Task: estimate the r2SCAN result for Ir₂CdSe₄ (No. 227).
Answer: elastic shear modulus 37 GPa and modulus of elasticity 99 GPa

Q: What does r2SCAN give for AcVO4 (I41/amd)?
A: The elastic shear modulus is 29 GPa and the modulus of elasticity is 79 GPa.

Task: estimate the r2SCAN result for Co₄FeMn₃Sb₂ (No. 166).
Answer: elastic shear modulus 99 GPa and modulus of elasticity 249 GPa

Task: estimate the r2SCAN result for ScZrCoAl3 (P-3m1).
Answer: elastic shear modulus 91 GPa and modulus of elasticity 216 GPa

Q: What does r2SCAN give for Rh₂Sr₃O₉ (No. 167)?
A: The elastic shear modulus is 28 GPa and the modulus of elasticity is 76 GPa.

Task: estimate the r2SCAN result for CsGdF4 (Pnma).
Answer: elastic shear modulus 27 GPa and modulus of elasticity 71 GPa

Task: estimate the r2SCAN result for SnPd₆Y (No. 225).
Answer: elastic shear modulus 59 GPa and modulus of elasticity 156 GPa

Q: What does r2SCAN+rVV10 give for Al₂InP₃ (No. 36)?
A: The elastic shear modulus is 44 GPa and the modulus of elasticity is 112 GPa.

Q: What does r2SCAN+rVV10 give for Na3SbTe3 (P213)?
A: The elastic shear modulus is 10 GPa and the modulus of elasticity is 25 GPa.

Task: estimate the r2SCAN result for Sr3La2Pb3 (P63/mcm).
Answer: elastic shear modulus 21 GPa and modulus of elasticity 52 GPa

Q: What does r2SCAN give for Zr₆Ba₂N₉ (No. 162)?
A: The elastic shear modulus is 88 GPa and the modulus of elasticity is 222 GPa.

Q: What does r2SCAN+U give for CrLaO₄ (No. 88)?
A: The elastic shear modulus is 45 GPa and the modulus of elasticity is 120 GPa.

Task: estimate the r2SCAN result for Hf₂Sc₃B₄N₃ (No. 166).
Answer: elastic shear modulus 197 GPa and modulus of elasticity 459 GPa

Task: estimate the r2SCAN+rVV10 result for RhTe (No. 14).
Answer: elastic shear modulus 55 GPa and modulus of elasticity 144 GPa

Task: estimate the r2SCAN+U result for Ni₂NaO₄ (No. 11).
Answer: elastic shear modulus 31 GPa and modulus of elasticity 82 GPa

Task: estimate the r2SCAN result for TaPaRb₂O₆ (No. 225).
Answer: elastic shear modulus 90 GPa and modulus of elasticity 230 GPa

Q: What does r2SCAN give for Hf₃LaN₄ (No. 194)?
A: The elastic shear modulus is 146 GPa and the modulus of elasticity is 358 GPa.

Task: estimate the r2SCAN result for ScBiTeO₆ (No. 163).
Answer: elastic shear modulus 65 GPa and modulus of elasticity 168 GPa

Q: What does r2SCAN+U give for NiMgO₃ (No. 161)?
A: The elastic shear modulus is 112 GPa and the modulus of elasticity is 283 GPa.

Q: What does PBEsol give for GaTcGe (No. 63)?
A: The elastic shear modulus is 140 GPa and the modulus of elasticity is 336 GPa.

Task: estimate the r2SCAN result for Ir₃Tl₅O₁₄ (No. 166).
Answer: elastic shear modulus 70 GPa and modulus of elasticity 185 GPa

Task: estimate the PBEsol result for IrMgAc₃ (No. 63).
Answer: elastic shear modulus 14 GPa and modulus of elasticity 37 GPa

Task: estimate the r2SCAN result for RbKCuVSe4 (F222).
Answer: elastic shear modulus 10 GPa and modulus of elasticity 25 GPa

Q: What does r2SCAN+rVV10 give for PbTlPt (No. 127)?
A: The elastic shear modulus is 23 GPa and the modulus of elasticity is 64 GPa.